[DFT (r2SCAN)] Mg substituting for Al at the (101)[010] symmetric tilt grain boundary in θ-CuAl2, 1.08 solute atoms per nm² (remark: not checked against measurements; a lower structure of the clean boundary exists): segregation energy relative to the equivalent site in bulk CuAl2 (negative if bound), most stable site = -0.29 eV